{"formula": "diamond cubic Si", "sg": "Fd-3m", "case": "Pd on Si's site, charge +1, spin 1/2, about C3v symmetry, nucleus: Si with 4 Si at 2.35 to 2.36 Å, 3.76 Å from the atom with the most spin, mean of 3 alike", "xc": "PBEsol on HSE06 geometries", "remark": "the isotropic part lacks core polarization", "isotropic ²⁹Si hyperfine coupling a [MHz]": -19.3, "axial ²⁹Si hyperfine coupling b (A∥ = a + 2b) [MHz]": -4.08}
{"formula": "α-quartz silicon(IV) oxide", "case": "F_i-Sn_Si associate, charge 0, spin 1/2, about C1 symmetry, nucleus: Si with 4 O at 1.59 to 1.68 Å, 1.68 Å from the atom with the most spin", "xc": "DD-PBE0 on HSE06 geometries", "remark": "HSE06, which gave the structure, may spread the hole too far; the isotropic part lacks core polarization", "isotropic ²⁹Si hyperfine coupling a [MHz]": 27.0, "axial ²⁹Si hyperfine coupling b (A∥ = a + 2b) [MHz]": -0.54}
{"formula": "4H-carborundum", "sg": "P63mc, hexagonal", "case": "V_C-P_Si associate, 4H polytype, charge 0, spin 1/2, on the quasi-cubic site of C and the quasi-cubic site of Si, about Cs symmetry, nucleus: Si with 3 C at 1.89 Å, with the most spin", "xc": "PBEsol on HSE06 geometries", "remark": "the isotropic part lacks core polarization", "isotropic ²⁹Si hyperfine coupling a [MHz]": -373, "axial ²⁹Si hyperfine coupling b (A∥ = a + 2b) [MHz]": -42.6}
{"formula": "disilicon dinitride oxide (Si2N2O)", "sg": "Cmc21, orthorhombic", "case": "H_i-P_Si associate, charge +1, spin 1/2, about C1 symmetry, nucleus: Si with 1 O at 1.62 Å and 3 N at 1.72 to 1.74 Å, 2.82 Å from the atom with the most spin", "xc": "HSE06 hybrid DFT", "remark": "this charge is never the stable one; the isotropic part lacks core polarization", "isotropic ²⁹Si hyperfine coupling a [MHz]": -1.58, "axial ²⁹Si hyperfine coupling b (A∥ = a + 2b) [MHz]": -0.55}
{"formula": "β-trisilicon tetranitride", "sg": "P63/m, hexagonal", "case": "O_i-Ge_Si associate, charge -1, spin 1/2, about C1 symmetry, nucleus: Si with 4 N at 1.72 to 1.75 Å, 2.98 Å from the atom with the most spin", "xc": "DD-PBE0 on HSE06 geometries", "remark": "this charge is never the stable one; the isotropic part lacks core polarization", "isotropic ²⁹Si hyperfine coupling a [MHz]": 1.30, "axial ²⁹Si hyperfine coupling b (A∥ = a + 2b) [MHz]": -0.59}
{"formula": "zinc-blende Si0.5Ge0.5", "sg": "F-43m, cubic", "case": "V_Si-C_Si associate, an ordered alloy, charge +1, spin 1/2, about Cs symmetry, nucleus: Si with 4 Ge at 2.40 to 2.42 Å, 6.33 Å from the atom with the most spin", "xc": "HSE06 hybrid DFT", "remark": "sensitive to the k-mesh; the isotropic part lacks core polarization", "isotropic ²⁹Si hyperfine coupling a [MHz]": -5.12, "axial ²⁹Si hyperfine coupling b (A∥ = a + 2b) [MHz]": -4.07}